Computed values

With PBEsol ΔSCF on r2SCAN+rVV10 geometries, we obtain for an O atom (in CH4GaO; bonded to H and Ga; accepting an H bond from O, donating an H bond to O) of the adsorbed product of the step O-GaMe2* + H2O → O-GaMe(OH)* + CH4 (earlier: GaMe3 binds at O-H and loses Me as CH4) on hydroxylated rutile SnO2(110) (OH_t 4.7 nm⁻², OH_br 4.7 nm⁻²) (surface coverage 0.78 nm⁻²) (remark: not checked against measurements; the product may have lower forms) a ΔEB(O 1s) relative to O bound to 2 H in H2O(g) of -3.29 eV.
With LAK ΔSCF on r2SCAN geometries, we obtain for a hydroxyl's O at an O vacancy holding two H (charge +2) in amorphous In-Ga-Zn oxide (In:Ga:Zn = 10:1:1) (remark: a learned potential made the glass; without the cell's charged background, about 0.2 eV higher per unit of positive charge; some sites include a lasting rearrangement of the glass) a mean O 1s binding energy of 7 sites minus that of all O atoms in the defect-free film of 1.70 eV, an O 1s chemical shift with respect to the average O 1s binding energy in the defect-free film, lowest of 7 sites of 1.26 eV and an O 1s binding energy minus its mean over O atoms in the defect-free film, highest of 7 sites of 1.97 eV.
Calculations on an O atom (neighbours Ga at 1.82 Å (which has 4 O), Ga at 1.89 Å (4 O), Ga at 1.91 Å (4 O); 2.5 Å from the defect) at an O vacancy (charge +2; the missing O was bonded to 2 Ga and 2 Zn; nearest metals Zn at 2.1 Å, Ga at 2.2 Å, Ga at 2.5 Å, Zn at 2.6 Å and Zn at 3.1 Å) in amorphous ternary oxide containing gallium and zinc in a mole ratio of 1 to 2 with LAK ΔSCF on r2SCAN geometries (remark: not checked against measurements; a learned potential made the glass; includes a lasting rearrangement of the glass; without the cell's charged background, about 0.2 eV higher per unit of positive charge) yield an O 1s XPS binding energy shift vs. the mean over O atoms in the defect-free film of 1.02 eV.
With HSE06 ΔSCF on r2SCAN+rVV10 geometries, we obtain for an O atom (in C5HF6O2; bonded to C, and to Mg of the surface; accepting an H bond from O; one of 2 alike) of reacted hexafluoroacetylacetone (enol) (split into C5HF6O2 (on Mg) and H (on O)) on bare MgO(100) (coverage 0.71 per nm²) (remark: not checked against measurements; other products may be lower; less sure, as electrons probably drifted into a level that the hole pulls down) an O 1s CLBE shift referenced to the O bonded to C in the free Hhfac molecule of -2.54 eV.